DFT results

compound; space group; theory; formation energy [eV/atom]
HgRu2Sc8Zn; I4/mmm, #139; PET-OMat-S (machine-learned potential); -0.3